NaScCuAgCl<sub>6</sub> (R3) by MACE-MPA-0 (machine-learned potential) → volume 24.5 Å³ per atom